compound, symmetry, case, theory, result
W2Re, Cmmm, -, vdW-DF-cx, average DOS within approximately ±0.2 eV of the Fermi level 0.731 states/eV per atom
orthorhombic Ti2N, "Pnnm, no. 58", at the lattice parameters of Hf2N, r2SCAN, average DOS within approximately ±0.2 eV of the Fermi level 0.583 states/eV per atom
orthorhombic Ca2RhNiZn, "Imm2, no. 44", P = 3 GPa, HSE06, average DOS within approximately ±0.2 eV of the Fermi level 0.311 states/eV per atom
rhombohedral In4NPAs2, "R3m, no. 160", +2% [1-100] uniaxial strain, PBEsol, "average DOS within approximately ±0.2 eV of the Fermi level 0.094 states/eV per atom; strain-induced change in total energy 1.847 meV per atom; uniaxial stress (+ tensile, − compressive) 1.268 GPa"
rhombohedral Y2B, "R-3m, no. 166", -, HSE06, average DOS within approximately ±0.2 eV of the Fermi level 0.775 states/eV per atom; average electron speed at the Fermi level 2.632 10⁵ m/s
tetragonal CdZnPb2Sb4, "I-4, no. 82", -, r²SCAN+SOC, average DOS within approximately ±0.2 eV of the Fermi level 0.098 states/eV per atom
YScCu2Ge2, P3m1, on the lattice of YScAu2Ge2, BEEF-vdW, average DOS within approximately ±0.2 eV of the Fermi level 0.207 states/eV per atom
orthorhombic Ir2CuZn3, "Cmmm, no. 65", -, optB86b-vdW, average DOS within approximately ±0.2 eV of the Fermi level 0.195 states/eV per atom